Simulation summary

Nb [Im-3m], neutral boron interstitial defect, periodic cell with 32 atoms; PBE; density of electronic states g(E) within roughly 0.4 eV on either side of the Fermi level 1.193 states/eV per atom
InNbSe2Te2 [P2/m], iodine dopant on a tellurium site, 25% I-doped; PBE+D3(BJ); a-axis length 6.168 angstrom; c-axis length 6.971 angstrom; average distance from the impurity site to the 3 nearest atoms 3.008 angstrom
CuZnS2 [P3m1], (11-20) slab, slab thickness = 9.4 Å; PET-MAD-S 1.6 (machine-learned potential); surface energy per unit area 0.5 J/m^2
CaHfAs2 [R-3m], neutral calcium vacancy, -0.5% biaxial strain in the (0001) plane (cubic {111}), 28-atom supercell, referenced to the pure elements; MACE-MPA-0 (machine-learned potential); defect formation enthalpy ΔH_f 3.5 eV
In3GaPAs3 [Pm]; PBEsol; average volume per atom 26 Å3/atom
Tl2AlInSe4 [I-42m], (100) slab, slab thickness = 8.0 Å; r2SCAN; mean nearest-neighbour (NN) spacing 2.653 angstrom; film thickness t from the outermost nuclear positions 6.766 angstrom; min. internuclear distance 2.395 angstrom
wurtzite InP, silicon dopant on an indium site, 1 out of 18; LDA; a-axis length 4.113 angstrom; c-axis length 6.702 angstrom; average distance from the impurity site to the 4 nearest atoms 2.294 angstrom; relative change in volume per atom -0.996 %
TaNbC2 [P4/mmm], (110) slab, slab thickness = 4.5 Å; LDA (remark: doubtful: it includes the strain energy of another functional's geometry); surface energy per unit area 2.1 J/m^2
Hf4Sn2SiGeO16 [P-4m2]; PBEsol; formation energy from the elements -2.6 eV per atom
Zn2SeS [P3m1], (11-20) slab, slab thickness = 3.9 Å; r2SCAN; surface energy per unit area 0.4 J/m^2
AgCrSe2 [R3m], neutral F interstitial, under +1% of biaxial strain in the (0001) plane, 28-atom cell; PBE; computed energy gap between occupied and unoccupied states 0.000 eV
In2Al2N3P [Cm], (010) slab, slab thickness = 5.3 Å; PBEsol; valence band maximum below the vacuum level 5.3 eV
ilmenite NaSbO3 [R-3], (10-11) slab, slab thickness = 9.0 Å; r2SCAN; computed lowest direct bandgap 2.340 eV; vs measured: bulk NaSbO3 (ilmenite, R-3): band gap = 3.6 eV
Cs4BrCl3 [Im-3m]; revPBE; hole effective mass m_h* harmonically averaged over directions 1.237 m_0
quartz (SiO2) [P3121], (0001) slab, slab thickness = 5.5 Å; HSE06+D3(BJ); computed energy gap 5.3 eV; vs measured: bulk SiO2 (quartz, P3121): band gap = 9.0 eV (approximate)
Ga2AlAsSb2 [Imm2], (100) surface, 8.6 Å film; PBE; surface energy per unit area 0.5 J/m^2
EuCo9Si2 [I41/amd]; PBEsol; highest spin moment of any atom 6.366 μB
NaLiNb2O6 [R3]; LDA; computed energy gap 4.0 eV
Hf3Nb2C5 [C2/m], neutral hafnium-on-niobium antisite, periodic cell with 30 atoms; r2SCAN; density of electronic states g(E) within roughly 0.4 eV on either side of the Fermi level 0.241 states/eV per atom
IrPdGe [P4/nmm], indium dopant on a palladium site, 1 out of 8; optB86b-vdW (remark: doubtful: it includes the strain energy of another functional's geometry); substitution energy -0.4 eV
Li2GeO3 [Cmc21], (100) slab, slab thickness = 9.6 Å; PBE (remark: doubtful: it includes the strain energy of another functional's geometry); surface energy per unit area 0.5 J/m^2
HfTa2Nb3N6 [Pm], neutral carbon interstitial defect, relative to the pure elements, supercell of 24 atoms; rev-vdW-DF2 (remark: doubtful: it includes the strain energy of another functional's geometry); defect formation enthalpy ΔH_f 4.6 eV
NiAs-type TiS, (10-10) slab, slab thickness = 11.0 Å; PBEsol; density of electronic states g(E) within roughly 0.2 eV on either side of the Fermi level 0.805 states/eV per atom
WMoTe4 [C2/m]; rev-vdW-DF2 (remark: doubtful); hole effective mass m_h* harmonically averaged over directions 1.503 m_0
RuRh2CoAl4 [P4mm], (110) slab, slab thickness = 4.2 Å; PBEsol; mean nearest-neighbour (NN) spacing 2.491 angstrom; film thickness t from the outermost nuclear positions 2.182 angstrom; min. internuclear distance 2.410 angstrom
Zr2TiPtSi4 [Pm], As substituting for Si (site 2 of 4), under -2% of biaxial strain in the (001) plane (on the ordered crystal's own axes), 6.25% As; PBEsol (remark: doubtful: the average over energy may be far from the value at the Fermi level itself, and can even change the other way); density of electronic states g(E) within roughly 0.4 eV on either side of the Fermi level 0.539 states/eV per atom
Ba2ZrTiO6 [P4/mmm]; PET-MAD-S 1.6+D3(BJ) (machine-learned potential); average volume per atom 14 Å3/atom
PbCdTeSO6 [Pm]; r2SCAN; hole effective mass m_h* harmonically averaged over directions 1.217 m_0
In2GeSiO7 [Cm]; LAK (remark: doubtful); hole effective mass m_h* harmonically averaged over directions 1.984 m_0
TlI [Cmcm], two-dimensional structure, thickness 1 layer; HSE06@PBE; computed energy gap 3.4 eV; vs measured: bulk TlI (Cmcm): band gap = 2.8 eV
tiemannite (HgSe), (110) slab, slab thickness = 8.8 Å; PBEsol; surface energy per unit area 0.2 J/m^2
triclinic CaGe2O5, neutral oxygen vacancy (site 5 of 5), relative to the pure elements, supercell of 32 atoms; r2SCAN; defect formation enthalpy ΔH_f 4.1 eV